WB2S4 (P-6) / HSE / calculated bandgap energy: 2.29 eV
magnesite (MgCO3) (R-3c) / HSE / calculated bandgap energy: 7.18 eV